{"compound": "the gas-phase dissociative ionization e⁻ + HfCl2(NH3) → HfCl(NH3) + Cl⁺ + 2 e⁻", "method": "ωB97M-V//ωB97X-D3(BJ)", "remark": "not checked against measurements; spin-contaminated", "thermodynamic threshold energy at 0 K [eV]": 17.94}
{"compound": "electron-impact ion-pair formation from gas-phase HNO₃ yielding NO₂⁺ and OH⁻", "system": "parent molecule: nitric acid", "method": "ωB97M-V//ωB97X-D3(BJ)", "remark": "not checked against measurements", "thermodynamic threshold energy at 0 K [eV]": 10.05}